Computed values

r²SCAN run on Σ11(332) grain boundary in Mo with a vacancy at the tight site finished: excess free volume = 0.290 Å, specific resistance AR = 0.812 fΩ m²
r²SCAN run on Σ13(510) boundary in tungsten decorated with carbon at interstitial void 1 finished: excess free volume = 0.334 Å, specific resistance AR = 1.402 fΩ m²
r²SCAN run on Σ11(113) grain boundary in Ir with Si in hole 1 and B in hole 2 and C in hole 3, in a 2-fold cell finished: excess free volume = 1.47 Å, specific resistance AR = 1.237 fΩ m²
r²SCAN run on Σ19(331) grain boundary in Ir with O at interstitial site 1 finished: excess free volume = 0.713 Å, specific resistance AR = 0.739 fΩ m²
r²SCAN run on Σ11(332) grain boundary in W with B at interstitial site 2, N at interstitial site 3 and Si at the most open substitutional site finished: excess free volume = 1.19 Å, specific resistance AR = 2.144 fΩ m²
r²SCAN run on Ru grain boundary on (11-23) with its tightly packed Ru atom replaced by C finished: excess free volume = 0.449 Å, specific resistance AR = 0.8 fΩ m²
r²SCAN run on a Σ3 twist (110) grain boundary in Cu with O for its tight atom finished: excess free volume = 0.528 Å, specific resistance AR = 0.601 fΩ m²
r²SCAN run on Σ11(113) grain boundary in Cu with substitutional C at the loose site and a vacancy at the tight site in a 3-fold supercell finished: excess free volume = 0.663 Å, specific resistance AR = 0.49 fΩ m²